PET-OMat-S (machine-learned potential) predicts that SrCu2GeS2Se2 (C2) has a softest optical mode frequency at q = 0 (negative if unstable) of 47.52 cm⁻¹.

PET-OMat-S (machine-learned potential) predicts that Hg1 Li1 Pt1 Ta1 (F-43m) has a softest optical mode frequency at q = 0 (negative if unstable) of 117.6 cm⁻¹.

PET-MAD-S 1.6 (machine-learned potential) predicts that MgCd5S4Te2 (P1) has a softest optical mode frequency at q = 0 (negative if unstable) of 34.70 cm⁻¹.

PBEsol gives ZnSiN2 (I-42d) (+2% biaxial strain in the (110) plane) a softest optical mode frequency at q = 0 (negative if unstable) of 170.9 cm⁻¹, an average high-frequency dielectric constant of 5.340 and an orientationally averaged refractive index in the long-wavelength limit of 2.311. In the lab, ZnSiN2 (Pna21) shows a refractive index of 2.205 (film, at 676.4 nm, along c, TE max guided mode, assumed to be n_z).

MACE-MPA-0 (machine-learned potential) gives Ac2 O4 Zn1 (I4/mmm) a softest optical mode frequency at q = 0 (negative if unstable) of 28.17 cm⁻¹.

PBEsol gives O6 Ti2 Zr1 (Cm) (under 10 GPa pressure) a softest optical mode frequency at q = 0 (negative if unstable) of 124.6 cm⁻¹, an average high-frequency dielectric constant of 5.972 and an orientationally averaged refractive index in the long-wavelength limit of 2.444.

PBEsol gives La2 N1 Sc2 Sn2 (I4/mmm) a softest optical mode frequency at q = 0 (negative if unstable) of 74.81 cm⁻¹.

PBEsol predicts that cobalt arsenic sulfide (Pmn2_1) ([010], [001] shear strain component = +2.4%) has a softest optical mode frequency at q = 0 (negative if unstable) of 156.1 cm⁻¹.